Within the study of doping limits (r2SCAN, against HSE06's band edges), LiNb3O8 (P-421m) is found to have an n-type Fermi-level limit below EC of 0.21 eV. Within r2SCAN, tetragonal Ba2FeO8W (No. 82) is found to have a magnetic moment of 0.00 μ_B/atom. triclinic Al2Ge3O9 (No. 2) (carriers: electrons) was studied in HSE06 with spin-orbit coupling where it matters, at 300 K, where its electron density-of-states effective mass (HSE06) equals 0.35 m_e. Within r2SCAN, rhombohedral DyO4Pa (No. 166) is found to have a ρ of 9.78 g/cm³ and an energy relative to competing phases of 7 meV/atom. Within r2SCAN, rhombohedral Ca6CrN6Ru (No. 146) is found to have a shear modulus of 60 GPa and an elastic modulus of 150 GPa. tetragonal HgPdTi2 (No. 129) was studied in r2SCAN, where its theoretical bandgap energy equals 0.00 eV. Within r2SCAN, monoclinic Al4AuCu5Ga2O12 (No. 10) is found to have an ε∞ (r2SCAN) of 5.62. Within band alignment (HSE06, as a correction to r2SCAN+rVV10), the (0 0 1) surface of monoclinic BiO7Sr4 (No. 4) (remark: about 0.9 eV more on a face of like energy) is found to have a min(CBO, VBO) vs. Si (HSE06) of -0.63 eV and a VBO relative to Si (HSE06, lowest-energy facet, positive for a VBM below that of Si) of -0.63 eV.